Computed values

With HISS+SOC, we obtain for SnPb7S2Se4Te2 [I4/mmm, tetragonal] (remark: doubtful: the gap is so narrow that the bands may be crossed or inverted) a calculated energy gap of 0.13 eV.